formula	symmetry	case	functional	remark	result
protolytic cleavage of a ligand from RhCl(CO)2 by CH3CH(CH3)OH yielding Rh(CH3CH(CH3)O)(CO)2 and HCl in the gas phase	-	-	transition-state theory with Eckart tunneling on r2SCAN-D4//ωB97X-D3(BJ)	the same calculation in ωB97M-V missed its lab check on rates	log10 k_HPL at 100 °C (k in cm³/molecule/s) -18.3; log10 k_HPL at 200 °C (k in cm³/molecule/s) -17.8; log10 k_HPL at 300 °C (k in cm³/molecule/s) -17.5; log10 k_HPL at 400 °C (k in cm³/molecule/s) -17.3
AlAs	F-43m	slip by 1/2[1-10] on (110)	LDA on r2SCAN geometries	not checked against measurements	unstable stacking fault energy γ_usf with relaxation only normal to the slip plane 1399 mJ/m²
amorphous Si3N4 with surface densities of 4.3 NH2 and 4.3 NH per nm²	-	bis(cyclopentadienyl)cobalt adsorbed, 1.16 nm² surface unit cell	rev-vdW-DF2//r2SCAN+rVV10	not checked against measurements; one patch of a glass that a learned potential made; the slab has a lower form	non-dissociative adsorption energy (negative if bound) -0.63 eV
RhCl(PF3)2···HCOOH precursor complex on the gas-phase protolysis pathway to Rh(HCOO)(PF3)2 + HCl	-	2S+1 = 1	ωB97X-D3(BJ)	-	Rh-Cl bond length (bond that breaks during the reaction) 2.36 Å; rhodium-chlorine bond order from Mayer analysis for the bond that the reaction breaks 0.63; H-O bond length (bond that breaks during the reaction) 1.01 Å; hydrogen-oxygen bond order from Mayer analysis for the bond that the reaction breaks 0.83; r(Rh–O) for the bond made in the reaction 2.15 Å; Mayer bond order of the new Rh–O bond made by the reaction 0.25
removal of one neutral fluorine atom from TaF3(OH)⁺ in vacuum to leave TaF2(OH)⁺	-	-	ωB97M-V//ωB97X-D3(BJ)	not checked against measurements	dissociation energy (T = 0 K) 6.24 eV
3C-SiC	F-43m	point defect Au_C, defect charge of +3	r2SCAN + T-matrix	not checked against measurements; the defect's scattering is probably a little low; a weak resonance can come from the cell's size	frequency of resonant phonon scattering 2.5 THz
diamond cubic Si	Fd-3m	point defect Nb_Si, spin magnetic moments of 1 and 2 μB in charge states 0 and -1, respectively	r2SCAN + one-dimensional multiphonon theory with HSE06 coupling	other routes probably dominate; such values missed their lab check badly, and real capture can be far faster	electron-capture cross section of the 0 charge state at 300 K, direct multiphonon process 5.9e-23 cm²
clean Ru(0001)	-	tetrakis(tert-butoxo)hafnium adsorbed on a full inhibitor layer of 3-hexyne (bound by hexyne → C6H9* + ½ H2; 3.2 per nm²), less one molecule per cell,, 1.57 nm² surface unit cell	transition-state theory on optB88-vdW//r2SCAN+rVV10	not checked against measurements; with estimated vibrations	lg(k_des/s⁻¹), molecular desorption, T = 150 °C 8.8; lg(k_des/s⁻¹), molecular desorption, T = 250 °C 11.1; lg(k_des/s⁻¹), molecular desorption, T = 350 °C 12.6
polar orthorhombic (Pca21) Hf0.5Zr0.5O2 with Ti on 6.25% of the cation sites	-	(111) film at +2% biaxial strain, one quasi-random Hf15Zr15Ti2O64 cell, uniform polarization reversal with oxygen crossing the cation planes, through Pbcm	r2SCAN+rVV10	not checked against measurements	energy barrier for polarization reversal 158.8 meV per formula unit; energy difference between the reversed and initial states at fixed dopant positions 3.8 meV per formula unit; Psp (half the switching charge along c) 73.9 μC/cm2; out-of-plane Ps 42.2 μC/cm2
α-Ta	-	oxygen diffusing interstitially, path: the lowest for long-range travel	r2SCAN meta-GGA	the same calculation in PBEsol missed its lab check	ΔP_min, lowest principal value of the transition-state elastic dipole tensor less the orientational average of the ground-state one (P > 0 for expansion) 2.1 eV; middle eigenvalue of ΔP = P_saddle − ⟨P_ground state⟩, with ⟨ ⟩ the average over orientations (positive for lattice expansion) 4.8 eV; largest eigenvalue of ΔPij = Pij(saddle) − ⟨Pij(ground state)⟩ averaged over orientations (positive for lattice expansion) 4.8 eV
amorphous ternary oxide containing indium and zinc in a mole ratio of 1 to 3	-	O atom (bonded to 2 In and 2 Zn; 2.69 Å from the defect) at interstitial H (charge -1; as H on metal; nearest metals Zn at 1.7 Å, Zn at 1.8 Å, Zn at 2.5 Å, Zn at 2.6 Å and Zn at 3.0 Å)	r2SCAN meta-GGA	not checked against measurements; a learned potential made the glass; usually not the lowest form at this charge; includes a lasting rearrangement of the glass; without the cell's charged background, about 0.2 eV higher per unit of positive charge; with the core hole its sign may differ	initial-state O 1s core-level binding energy shift relative to the O average in the defect-free film 0.17 eV; initial-state chemical shift of the O 1s XPS binding energy from the same atom's defect-free value -0.31 eV
gaseous Sb(SiMe3)3	-	name: tris(trimethylsilyl)antimony	ωB97M-V//ωB97X-D3(BJ)	not checked against measurements	IP_vert 7.44 eV; adiabatic ionization energy (AIE) 6.66 eV
decomposition of surface-bound CCO to surface-bound C2 and oxygen adatom on Pt(111)	-	-	r2SCAN+rVV10//rev-vdW-DF2	the same calculation in rev-vdW-DF2 missed its lab check	activation barrier relative to the adsorbed reactant 3.76 eV
wurtzite ZnO	-	N_O–H_i center, charge 0, Cs symmetry, local vibrational mode: the 2nd highest of 3, a bend or wag of H across its bond to N	HSE06 at r2SCAN's lattice	-	harmonic frequency 826 cm⁻¹
elementary step TiH(CH3)Cl2* → Ti(CH3)Cl2* + H* on the Al-terminated (110) surface of γ-TiAl	-	-	rev-vdW-DF2	this method missed its lab check	activation barrier relative to the adsorbed reactant 0.49 eV
polar Pca2₁ HfO2 with cation-site fractions of 3.12% Si and 3.12% Ti	-	stress-free, Hf30SiTiO64 SQS supercell, one configuration	r2SCAN meta-GGA	not checked against measurements	lattice constant a 5.274 Å; b-axis length 5.009 Å; lattice parameter c 5.040 Å
free pair of neutral hydrogen and bismuth atoms	-	head-on approach along the lowest potential curve found, at the stated c.m. energy	scalar-relativistic LDA	not checked against measurements	minimum approach distance at an energy of 300 eV 0.390 Å; minimum approach distance at an energy of 1000 eV 0.232 Å; minimum approach distance at an energy of 3000 eV 0.1348 Å
AlN	P6_3mc	screw-type threading dislocation, b = [0001], line direction [0001], lowest-energy core found, dislocation dipole with 19 Å core separation	r2SCAN meta-GGA	not checked against measurements	shortest Al–N bond in the dislocation core 1.75 Å; upper limit of the aluminum–nitrogen bond lengths at the core 2.12 Å
Lu-doped layered hexagonal GaN (8.33% of cation sites, layers held flat)	-	epitaxial constraint: wurtzite-phase (0001), biaxial strain -1%, single quasirandom configuration, Ga44Lu4N48	r2SCAN+rVV10	-	volume per cation 22.97 Å3; ratio of the c to the a lattice parameter 1.636; mean in-plane stress (tensile positive) -22.2 GPa
a-InGaZnO4 (low density, 5.53 g/cc)	-	O atom (neighbours Ga at 1.85 Å (which has 4 O), Zn at 1.90 Å (5 O), Zn at 1.92 Å (3 O); 2.61 Å from the defect) at an O vacancy holding two H (charge +1; as two H on metals; the missing O was bonded to 1 Ga and 2 Zn; nearest metals Zn at 1.8 Å, Ga at 2.2 Å, Zn at 2.5 Å, Zn at 3.3 Å and Ga at 3.7 Å)	r2SCAN meta-GGA	a learned potential made the glass; the structure isn't a minimum in HSE06; this form is never the stable one in HSE06	s contribution to the local spin moment in the PAW sphere 0.003 electrons; p-electron spin moment of the atom within its PAW sphere 0.123 electrons
Co-doped Ir(111) (one substitutional dopant, site 4.4 Å below the surface)	-	-	RPBE on rescaled rev-vdW-DF2 geometries	the same calculation in rev-vdW-DF2 missed its lab check on pure metals	substitution energy relative to bulk Ir and ferromagnetic bulk Co 0.15 eV
amorphous indium gallium zinc oxide with an atomic ratio of In:Ga:Zn = 1:4:1	-	O atom (neighbours Ga at 1.85 Å (which has 4 O), Ga at 1.87 Å (5 O), Ga at 2.20 Å (5 O); 2.36 Å from the defect) at interstitial H (charge 0; as H on metal; nearest metals Zn at 2.0 Å, Ga at 2.1 Å, Ga at 2.6 Å, Ga at 2.9 Å and Ga at 3.2 Å)	r2SCAN meta-GGA	a learned potential made the glass; this form is never the stable one in HSE06	s contribution to the local spin moment in the PAW sphere 0.002 electrons; p-electron spin moment of the atom within its PAW sphere 0.052 electrons
unpassivated, adsorbate-free Si(001) surface, 2×1	-	reaction BH3(g) → BH2* + H* (dissociative adsorption; BH2 goes to the Ge atom and H to the Si atom) at neighbouring atoms of two dimers in one row (bare Si and bare Ge), surface cell area 2.36 nm²	r2SCAN+rVV10	the saddle covers only a later part of the step	zero-point energy correction to the activation energy from the adsorbed state -0.07 eV; ZPE(TS) − ZPE(separated reactants) 0.03 eV
the gas-phase reaction SiCl3(CH2CH2CH3) + cyclo[OSiH2OSiH2OSiH2] → SiCl2(CH2CH2CH3)(OSiH2OSiH2OSiH2Cl)	-	second reactant: a molecular model of a siloxane ring of three Si; surface modeled: silica	PW6B95-D3(BJ)//ωB97X-D3(BJ)	not checked against measurements	ΔH_rxn at 298 K -47.2 kJ mol⁻¹